DFT results

When electron transport in celestine (SrSO4) is calculated with r2SCAN + spin-orbit coupling, the absolute Seebeck coefficient S(T = 600 K) at doping level N = 1e+18 cm⁻³ is -492 μV/K, the absolute Seebeck coefficient S(T = 600 K) at doping level N = 1e+19 cm⁻³ is -296 μV/K and the absolute Seebeck coefficient S(T = 600 K) at doping level N = 1e+20 cm⁻³ is -122 μV/K. When mobile holes (h⁺) in AgIrS2 [P21/m, no. 11] is calculated with r2SCAN + spin-orbit coupling (remark: The undoped crystal's own electrons and holes change the coefficient by 10 μV/K or more up to 10¹⁸ per cm³ at 900 K, and the second set's often at heavier doping and lower temperature too. Those values hang on the gap, and on giving electrons and holes the same relaxation time. r2SCAN usually makes a gap too narrow. HSE06 gives these bands a gap of 1.82 eV), the absolute Seebeck coefficient S(T = 600 K) at doping level N = 1e+18 cm⁻³ is 710 μV/K, the absolute Seebeck coefficient S(T = 600 K) at doping level N = 1e+19 cm⁻³ is 512 μV/K, the absolute Seebeck coefficient S(T = 600 K) at doping level N = 1e+20 cm⁻³ is 314 μV/K and the absolute Seebeck coefficient S(T = 600 K) at doping level N = 1e+21 cm⁻³ is 130 μV/K. When electrons in Ca4SbAsO [I4mm] is calculated with HSE06 + spin-orbit coupling, the absolute Seebeck coefficient S(T = 600 K) at doping level N = 1e+18 cm⁻³ is -448 μV/K, the absolute Seebeck coefficient S(T = 600 K) at doping level N = 1e+19 cm⁻³ is -255 μV/K and the absolute Seebeck coefficient S(T = 600 K) at doping level N = 1e+20 cm⁻³ is -101 μV/K. We ran r2SCAN + spin-orbit coupling on electrons in rock-salt ScP [Fm-3m] (remark: The undoped crystal's own electrons and holes change the coefficient by 10 μV/K or more up to 10²¹ per cm³ at 300 K, up to 10²¹ at 600 K and up to 10²¹ at 900 K, and the second set's often at heavier doping and lower temperature too. Those values hang on the overlap, and on giving electrons and holes the same relaxation time. r2SCAN can close a real gap. HSE06 gives these bands no gap) and found that its absolute Seebeck coefficient S(T = 600 K) at doping level N = 1e+18 cm⁻³ is -8 μV/K, its absolute Seebeck coefficient S(T = 600 K) at doping level N = 1e+19 cm⁻³ is -8 μV/K, its absolute Seebeck coefficient S(T = 600 K) at doping level N = 1e+20 cm⁻³ is -9 μV/K and its absolute Seebeck coefficient S(T = 600 K) at doping level N = 1e+21 cm⁻³ is -13 μV/K. When holes in PdAl [P213] is calculated with HSE06 + spin-orbit coupling, the absolute Seebeck coefficient S(T = 600 K) at doping level N = 1e+18 cm⁻³ is 26 μV/K, the absolute Seebeck coefficient S(T = 600 K) at doping level N = 1e+19 cm⁻³ is 26 μV/K, the absolute Seebeck coefficient S(T = 600 K) at doping level N = 1e+20 cm⁻³ is 26 μV/K and the absolute Seebeck coefficient S(T = 600 K) at doping level N = 1e+21 cm⁻³ is 27 μV/K. When electrons in Si2TeSe3 [Cm] is calculated with r2SCAN + spin-orbit coupling, the absolute Seebeck coefficient S(T = 600 K) at doping level N = 1e+18 cm⁻³ is -533 μV/K, the absolute Seebeck coefficient S(T = 600 K) at doping level N = 1e+19 cm⁻³ is -336 μV/K, the absolute Seebeck coefficient S(T = 600 K) at doping level N = 1e+20 cm⁻³ is -157 μV/K and the absolute Seebeck coefficient S(T = 600 K) at doping level N = 1e+21 cm⁻³ is -63 μV/K. We ran HSE06 + spin-orbit coupling on mobile holes (h⁺) in La3Mg2Sb3O14 [R-3m, no. 166] and found that its absolute Seebeck coefficient S(T = 600 K) at doping level N = 1e+18 cm⁻³ is 781 μV/K, its absolute Seebeck coefficient S(T = 600 K) at doping level N = 1e+19 cm⁻³ is 583 μV/K, its absolute Seebeck coefficient S(T = 600 K) at doping level N = 1e+20 cm⁻³ is 387 μV/K and its absolute Seebeck coefficient S(T = 600 K) at doping level N = 1e+21 cm⁻³ is 204 μV/K. When electrons in PbCdOCl2 [P21/c] is calculated with HSE06 + spin-orbit coupling, the absolute Seebeck coefficient S(T = 600 K) at doping level N = 1e+18 cm⁻³ is -653 μV/K, the absolute Seebeck coefficient S(T = 600 K) at doping level N = 1e+19 cm⁻³ is -455 μV/K, the absolute Seebeck coefficient S(T = 600 K) at doping level N = 1e+20 cm⁻³ is -266 μV/K and the absolute Seebeck coefficient S(T = 600 K) at doping level N = 1e+21 cm⁻³ is -107 μV/K. When holes in BaGa4O7 [P63/m] is calculated with HSE06 + spin-orbit coupling, the absolute Seebeck coefficient S(T = 600 K) at doping level N = 1e+18 cm⁻³ is 818 μV/K, the absolute Seebeck coefficient S(T = 600 K) at doping level N = 1e+19 cm⁻³ is 620 μV/K, the absolute Seebeck coefficient S(T = 600 K) at doping level N = 1e+20 cm⁻³ is 422 μV/K and the absolute Seebeck coefficient S(T = 600 K) at doping level N = 1e+21 cm⁻³ is 227 μV/K. We ran HSE06 + spin-orbit coupling on mobile holes (h⁺) in Hg3Te2Br2 [I213, no. 199] and found that its absolute Seebeck coefficient S(T = 600 K) at doping level N = 1e+18 cm⁻³ is 793 μV/K, its absolute Seebeck coefficient S(T = 600 K) at doping level N = 1e+19 cm⁻³ is 594 μV/K, its absolute Seebeck coefficient S(T = 600 K) at doping level N = 1e+20 cm⁻³ is 396 μV/K and its absolute Seebeck coefficient S(T = 600 K) at doping level N = 1e+21 cm⁻³ is 200 μV/K. We ran HSE06 + spin-orbit coupling on electrons in AgPt2Se3 [P-3m1] and found that its absolute Seebeck coefficient S(T = 600 K) at doping level N = 1e+18 cm⁻³ is -498 μV/K, its absolute Seebeck coefficient S(T = 600 K) at doping level N = 1e+19 cm⁻³ is -394 μV/K, its absolute Seebeck coefficient S(T = 600 K) at doping level N = 1e+20 cm⁻³ is -212 μV/K and its absolute Seebeck coefficient S(T = 600 K) at doping level N = 1e+21 cm⁻³ is -70 μV/K. When electron transport in LaTiO2N [I212121, no. 24] is calculated with r2SCAN + spin-orbit coupling, the absolute Seebeck coefficient S(T = 600 K) at doping level N = 1e+18 cm⁻³ is -716 μV/K, the absolute Seebeck coefficient S(T = 600 K) at doping level N = 1e+19 cm⁻³ is -518 μV/K, the absolute Seebeck coefficient S(T = 600 K) at doping level N = 1e+20 cm⁻³ is -324 μV/K and the absolute Seebeck coefficient S(T = 600 K) at doping level N = 1e+21 cm⁻³ is -149 μV/K. We ran r2SCAN + spin-orbit coupling on electron transport in Mg2ZnCrN4 [I-42m, no. 121] (remark: The undoped crystal's own electrons and holes change the coefficient by 10 μV/K or more up to 10¹⁸ per cm³ at 900 K, and the second set's often at heavier doping and lower temperature too. Those values hang on the gap, and on giving electrons and holes the same relaxation time. r2SCAN usually makes a gap too narrow. HSE06 gives these bands a gap of 1.91 eV) and found that its absolute Seebeck coefficient S(T = 600 K) at doping level N = 1e+18 cm⁻³ is -617 μV/K, its absolute Seebeck coefficient S(T = 600 K) at doping level N = 1e+19 cm⁻³ is -419 μV/K, its absolute Seebeck coefficient S(T = 600 K) at doping level N = 1e+20 cm⁻³ is -230 μV/K and its absolute Seebeck coefficient S(T = 600 K) at doping level N = 1e+21 cm⁻³ is -84 μV/K. When holes in Mg4Se3S [Pmn21] is calculated with r2SCAN + spin-orbit coupling, the absolute Seebeck coefficient S(T = 600 K) at doping level N = 1e+18 cm⁻³ is 688 μV/K, the absolute Seebeck coefficient S(T = 600 K) at doping level N = 1e+19 cm⁻³ is 490 μV/K, the absolute Seebeck coefficient S(T = 600 K) at doping level N = 1e+20 cm⁻³ is 297 μV/K and the absolute Seebeck coefficient S(T = 600 K) at doping level N = 1e+21 cm⁻³ is 126 μV/K. When mobile holes (h⁺) in K2PdAs2 [Cmcm, no. 63] is calculated with HSE06 + spin-orbit coupling, the absolute Seebeck coefficient S(T = 600 K) at doping level N = 1e+18 cm⁻³ is 733 μV/K, the absolute Seebeck coefficient S(T = 600 K) at doping level N = 1e+19 cm⁻³ is 535 μV/K, the absolute Seebeck coefficient S(T = 600 K) at doping level N = 1e+20 cm⁻³ is 336 μV/K and the absolute Seebeck coefficient S(T = 600 K) at doping level N = 1e+21 cm⁻³ is 138 μV/K. We ran HSE06 + spin-orbit coupling on holes in ReP3 [Pnma] and found that its absolute Seebeck coefficient S(T = 600 K) at doping level N = 1e+18 cm⁻³ is 194 μV/K, its absolute Seebeck coefficient S(T = 600 K) at doping level N = 1e+19 cm⁻³ is 311 μV/K, its absolute Seebeck coefficient S(T = 600 K) at doping level N = 1e+20 cm⁻³ is 167 μV/K and its absolute Seebeck coefficient S(T = 600 K) at doping level N = 1e+21 cm⁻³ is 73 μV/K.